Calculated properties

rev-vdW-DF2 predicts that Al(CH3CH(CH2)CH3)Cp adsorbed on Al/Sc-terminated Al3Sc(111) has a shortest bond from adsorbate Al to surface Al of 2.62 Å, a closest Al(ads)–Sc(surf) contact of 2.84 Å, a closest C(ads)–Sc(surf) contact of 2.69 Å, a maximum Al-C bond length within the adsorbate of 2.08 Å and a max. C-C bond length (adsorbate) of 1.54 Å. rev-vdW-DF2 gives Al(CH3)Cp adsorbed on Al-terminated θ-CuAl2(001) (remark: a bond is so stretched that an adsorbate may be little more than its pieces) a shortest bond from adsorbate Al to surface Al of 2.59 Å, a closest C(ads)–Al(surf) contact of 2.02 Å, a length of the Al–C bond in the adsorbed state of 1.98 Å and a max. C-C bond length (adsorbate) of 1.56 Å.